Computed values

compound	case	functional	remark	isotropic ²⁹Si hyperfine coupling a [MHz]	axial ²⁹Si hyperfine coupling b (A∥ = a + 2b) [MHz]
c-silicon	Ge interstitial defect (Geᵢ), charge +1, spin 1/2, about C3v symmetry, nucleus: Si with 4 Si at 2.35 to 2.36 Å, 5.76 Å from the atom with the most spin, mean of 3 alike	r2SCAN on HSE06 geometries	this charge is never the stable one; probably depends on the cell's size; the isotropic part lacks core polarization	-28.1	-0.14